DFT results

CaMn<sub>2</sub>As<sub>2</sub> (I4/mmm, no. 139), couplings: orders-hse06, transition: Néel, kelvin: 300 by UppASD on a fit to orders in HSE06 -> frequency of the highest magnons at 300 K 33.0 THz, width of the highest magnons' line at 300 K 1.8 THz, Néel temperature that the spin dynamics takes 851 K
BaTmCuFeO<sub>5</sub> (P4mm, no. 99), couplings: orders-hse06, transition: Néel, kelvin: 300 by UppASD on a fit to orders in HSE06 -> frequency of the highest magnons at 300 K 74.4 THz, width of the highest magnons' line at 300 K 3.9 THz, Néel temperature that the spin dynamics takes 732 K
RbAgFeF6 (Cccm), couplings: orders-hse06, transition: Néel, kelvin: 300 by UppASD on a fit to orders in HSE06 -> frequency of the highest magnons at 300 K 84.5 THz, width of the highest magnons' line at 300 K 5.0 THz, Néel temperature that the spin dynamics takes 622 K
NaMnAs (P4/nmm, no. 129), couplings: orders-hse06, transition: Néel, kelvin: 300 by UppASD on a fit to orders in HSE06 -> frequency of the highest magnons at 300 K 31.5 THz, width of the highest magnons' line at 300 K 2.3 THz, Néel temperature that the spin dynamics takes 498 K